{"compound": "YNi2SbO6", "space_group": "R3", "system": "at 300 kelvin", "method": "r2SCAN+U", "wavenumber below which vibrational modes carry 50% of the heat current [1/cm]": 66, "wavenumber below which vibrational modes carry 90% of the heat current [1/cm]": 135}
{"compound": "ZnMn2O6", "space_group": "P-31m", "system": "at 600 kelvin", "method": "r2SCAN+U", "wavenumber below which vibrational modes carry 50% of the heat current [1/cm]": 91, "wavenumber below which vibrational modes carry 90% of the heat current [1/cm]": 298}
{"compound": "Ag2CdSnS4", "space_group": "Pmn21", "system": "at 300 K", "method": "r2SCAN+rVV10", "wavenumber below which vibrational modes carry 50% of the heat current [1/cm]": 25, "wavenumber below which vibrational modes carry 90% of the heat current [1/cm]": 98}
{"compound": "Mg2ZnWN4", "space_group": "I-42m", "system": "at 300 kelvin", "method": "DFT (r2SCAN)", "wavenumber below which vibrational modes carry 50% of the heat current [1/cm]": 72, "wavenumber below which vibrational modes carry 90% of the heat current [1/cm]": 127}
{"compound": "Ca4P2Te", "space_group": "Fd-3m", "system": "at 600 kelvin", "method": "r2SCAN+rVV10", "wavenumber below which vibrational modes carry 50% of the heat current [1/cm]": 42, "wavenumber below which vibrational modes carry 90% of the heat current [1/cm]": 130}
{"compound": "Ba3ScRhO6", "space_group": "R-3c", "system": "at 300 kelvin", "method": "DFT (r2SCAN)", "wavenumber below which vibrational modes carry 50% of the heat current [1/cm]": 63, "wavenumber below which vibrational modes carry 90% of the heat current [1/cm]": 228}
{"compound": "InAlRuO6", "space_group": "P-31c", "system": "at 600 K", "method": "DFT (r2SCAN)", "wavenumber below which vibrational modes carry 50% of the heat current [1/cm]": 78, "wavenumber below which vibrational modes carry 90% of the heat current [1/cm]": 204}
{"compound": "SrCaCuO3", "space_group": "C2/m", "system": "at 600 K", "method": "DFT (r2SCAN)", "wavenumber below which vibrational modes carry 50% of the heat current [1/cm]": 79, "wavenumber below which vibrational modes carry 90% of the heat current [1/cm]": 253}
{"compound": "CaMg5P4", "space_group": "P-3m1", "system": "at 600 K", "method": "DFT (r2SCAN)", "wavenumber below which vibrational modes carry 50% of the heat current [1/cm]": 88, "wavenumber below which vibrational modes carry 90% of the heat current [1/cm]": 266}
{"compound": "BaCaSn", "space_group": "Pnma", "system": "at 300 K", "method": "DFT (r2SCAN)", "wavenumber below which vibrational modes carry 50% of the heat current [1/cm]": 35, "wavenumber below which vibrational modes carry 90% of the heat current [1/cm]": 70}
{"compound": "K2Be(C2O4)2", "space_group": "Pnma", "system": "at 300 K", "method": "DFT (r2SCAN)", "wavenumber below which vibrational modes carry 50% of the heat current [1/cm]": 45, "wavenumber below which vibrational modes carry 90% of the heat current [1/cm]": 93}
{"compound": "BaMgBiF", "space_group": "P4/nmm", "system": "at 600 kelvin", "method": "r2SCAN+rVV10", "wavenumber below which vibrational modes carry 50% of the heat current [1/cm]": 44, "wavenumber below which vibrational modes carry 90% of the heat current [1/cm]": 106}
{"compound": "ordered PtSe1.5S0.5", "space_group": "P-3m1", "system": "at 300 kelvin", "method": "r2SCAN+rVV10", "wavenumber below which vibrational modes carry 50% of the heat current [1/cm]": 58, "wavenumber below which vibrational modes carry 90% of the heat current [1/cm]": 115}
{"compound": "Ca10(PO4)6Te", "space_group": "P-3", "system": "at 300 kelvin", "method": "DFT (r2SCAN)", "wavenumber below which vibrational modes carry 50% of the heat current [1/cm]": 68, "wavenumber below which vibrational modes carry 90% of the heat current [1/cm]": 234}
{"compound": "BiGaSeO6", "space_group": "P-31c", "system": "at 600 kelvin", "method": "DFT (r2SCAN)", "wavenumber below which vibrational modes carry 50% of the heat current [1/cm]": 63, "wavenumber below which vibrational modes carry 90% of the heat current [1/cm]": 322}
{"compound": "NbS2Cl2", "space_group": "C2/m", "system": "at 600 kelvin", "method": "r2SCAN+rVV10", "wavenumber below which vibrational modes carry 50% of the heat current [1/cm]": 50, "wavenumber below which vibrational modes carry 90% of the heat current [1/cm]": 114}
{"compound": "Ti6O", "space_group": "P-31m", "system": "at 600 kelvin", "method": "DFT (r2SCAN)", "wavenumber below which vibrational modes carry 50% of the heat current [1/cm]": 131, "wavenumber below which vibrational modes carry 90% of the heat current [1/cm]": 209}
{"compound": "WMoTe2Se2", "space_group": "P-6m2", "system": "at 600 kelvin", "method": "r2SCAN+rVV10", "wavenumber below which vibrational modes carry 50% of the heat current [1/cm]": 63, "wavenumber below which vibrational modes carry 90% of the heat current [1/cm]": 102}
{"compound": "BiScO4", "space_group": "P2/c", "system": "at 600 kelvin", "method": "DFT (r2SCAN)", "wavenumber below which vibrational modes carry 50% of the heat current [1/cm]": 60, "wavenumber below which vibrational modes carry 90% of the heat current [1/cm]": 229}
{"compound": "delafossite CuCoO2", "system": "at 600 kelvin", "method": "r2SCAN+U", "wavenumber below which vibrational modes carry 50% of the heat current [1/cm]": 155, "wavenumber below which vibrational modes carry 90% of the heat current [1/cm]": 306}
{"compound": "MnTiVSe4", "space_group": "Cm", "system": "at 300 kelvin", "method": "DFT (r2SCAN)", "wavenumber below which vibrational modes carry 50% of the heat current [1/cm]": 54, "wavenumber below which vibrational modes carry 90% of the heat current [1/cm]": 124}
{"compound": "LuCuS2", "space_group": "P3m1", "system": "at 600 kelvin", "method": "DFT (r2SCAN)", "wavenumber below which vibrational modes carry 50% of the heat current [1/cm]": 36, "wavenumber below which vibrational modes carry 90% of the heat current [1/cm]": 73}
{"compound": "CaIn2F8", "space_group": "C2/m", "system": "at 300 K", "method": "DFT (r2SCAN)", "wavenumber below which vibrational modes carry 50% of the heat current [1/cm]": 49, "wavenumber below which vibrational modes carry 90% of the heat current [1/cm]": 196}
{"compound": "ordered Cd0.2Zn0.8S", "space_group": "P3m1", "system": "at 300 kelvin", "method": "DFT (r2SCAN)", "wavenumber below which vibrational modes carry 50% of the heat current [1/cm]": 48, "wavenumber below which vibrational modes carry 90% of the heat current [1/cm]": 99}